the aqueous conversion of [MoO3(C3H2O4)(H2O)]²⁻ (distorted octahedral, singlet, ligand bound by 2 carboxyl O) to [MoO3(C3H2O4)(H2O)]²⁻ (octahedral, singlet, ligand bound by 2 carboxyl O), ligand, in any protonation state: malonate
functional: PBE0-D3(BJ)/SMD//B3LYP-D4 with no outer waters
remark: not checked against measurements
standard Gibbs energy change at 25 °C: 5.1 kJ/mol